According to HSE06-D3(BJ)//r2SCAN+rVV10, the etch step CF3I(g) → CF3 (on 1 In) + I (on 1 P) (CF3I breaking its C-I bond) on clean InP(110) (1.47 nm² cell) (remark: not checked against measurements) has an activation energy from the adsorbed state of 1.05 eV, a TS energy relative to separated reactants of 0.30 eV and a reverse barrier of 1.10 eV. According to r²SCAN, hydrogen interstitial (H_i) in amorphous In-Sn oxide with In:Sn = 5:1 (remark: a learned potential made the glass; not checked against measurements) has a site-to-site standard deviation of the minimum single-hop proton migration barrier to another O, q = +1 of 0.16 eV. According to rev-vdW-DF2, the band of the Hf-O stretch of O bonded to C and Hf (mixed with the Hf-C stretch of CH3 bonded to Hf; one mode per cell) at the reacting site after the step O-H* + Hf(MeCp)2Me(OMe) → O-Hf(MeCp)Me(OMe)* + MeCpH on α-cristobalite SiO2(101) with 4.9 single silanols per nm² (1.6 nm² cell) (remark: such values missed their lab check in r2SCAN+rVV10; the product may have lower forms) has a harmonic vibrational wavenumber ν̃ of 457 1/cm. According to HSE, Ca_Ga in wurtzite gallium nitride (P6₃mc) (charge 0, spin 1/2, about Cs symmetry, nucleus: Ga with 4 N at 1.94 to 1.96 Å, 3.4 Å from the atom with the most spin, mean of 2 alike) has a site spin magnetisation (Voronoi-cell integration) of -0.002 electrons and a site-projected net spin of p character (PAW sphere) of -0.001 electrons. At the HSE level, interstitial Ir in 4H-SiC (P63mc) (4H polytype, charge +2, spin 1/2, about Cs symmetry, nucleus: Si with 4 C at 1.76 to 2.04 Å and 1 Ir at 2.18 Å, 2.18 Å from the atom with the most spin) (remark: this charge is never the stable one; sensitive to the k-mesh; the isotropic part lacks core polarization) shows a ²⁹Si principal hyperfine coupling constant (smallest in magnitude) of 0.83 MHz, a ²⁹Si principal hyperfine coupling constant (intermediate in magnitude) of 1.66 MHz and a largest-magnitude principal value of the ²⁹Si hyperfine tensor of -18.8 MHz. According to rev-vdW-DF2, adsorbed MoO₂Br₂ on Mo(321) with preadsorbed Si at 5.4 atoms/nm² (1.11 nm² cell) (remark: this method missed its lab check on clean surfaces; it may split as it lands) has an adsorption energy E_ads (negative = bound) of -4.06 eV. At the rev-vdW-DF2 on r2SCAN+rVV10 geometries level, single zirconium adatom on suspended monolayer PtS₂ (1T polytype) without defects (remark: the same calculation in r2SCAN+rVV10 missed its lab check; at its deepest site the atom has taken the place of one Pt, which it pushed off) shows an E_bind at the most favourable binding site, free-atom reference, positive when bound of 7.93 eV. According to PBEsol ΔSCF on r2SCAN+rVV10 geometries, a surface Ga atom (bonded to 3 As, and to Cl of the adsorbate; 0.5 Å below the adsorbate-free surface's top heavy atom) beside intact adsorbed ZrCl4 on bare GaAs(110) (coverage 0.74 per nm²) (remark: its lab check passed, but had no case like this; its calibration, in a metal, may not carry over) has a Ga 2p3/2 core-level binding energy (CLBE, from the surface's pre-adsorption vacuum level, aligned to one measured peak) of 1121.84 eV.